We ran r2SCAN+U on Sr2MnTcO5 [Ima2] and found that its formation energy is -2.5 eV atom⁻¹.

We ran DFT-PBEsol on Lu3TaO4N2 [P1] and found that its mean linear thermal expansion coefficient at room temperature (full QHA, PBEsol) is 6.6 ppm/°C and its absolute ratio of negative- to positive-Grüneisen mode contributions to thermal expansion at room temperature (PBEsol) is 0.0 %.

We ran r2SCAN+rVV10 on TlPrHgTe3 [P63mc] and found that its formation energy is -0.9 eV atom⁻¹.

We ran DFT (r2SCAN) on La2ReO6 [P21/c] and found that its theoretical density is 6.89 g cm⁻³, its decomposition energy ΔEd (compound minus competing phases) is 69 meV per atom and its cohesive energy Ec is 6.50 eV atom⁻¹.

We ran r2SCAN+U+rVV10 on Mn7Cl12 [R-3m] (remark: the magnetic order is undecided) and found that its magnetic moment is 0.8 μB/atom.

We ran r2SCAN+U on TlVWCl6 [P3m1] and found that its average volume per atom is 29 Å3/atom.

When Mg7Si2Te3 [Imm2] is calculated with DFT-PBE, the formation energy is -0.5 eV atom⁻¹.

When KTbTe2 [R-3m] is calculated with r2SCAN+rVV10, the formation energy is -1.7 eV atom⁻¹.

When EuIr2P2 [P3221] is calculated with DFT (r2SCAN), the theoretical density is 10.90 g cm⁻³ and the cohesive energy Ec is 5.73 eV atom⁻¹.

When Cs3MnS4 [C2/c] is calculated with r2SCAN+rVV10, the magnetic moment is 0.0 μB/atom.

We ran r2SCAN+U on Ca2CdWO6 [P-31c] and found that its average volume per atom is 14 Å3/atom.

We ran DFT-PBE on Zr7Ge2As2Te6 [R-3m] and found that its calculated energy gap is 0.0 eV.

We ran r2SCAN+rVV10 on BaCrSb [P4/nmm] and found that its average volume per atom is 30 Å3/atom.

When K2MgZnSb2 [P-4m2] is calculated with rev-vdW-DF2, the average volume per atom is 30 Å3/atom.

We ran DFT-PBE on Zr3Nb6Ga [P4mm] and found that its incompressibility is 130 GPa.

When ThTeSe [P213] is calculated with hybrid DFT (HSE06), the calculated minimum direct band gap is 2.42 eV.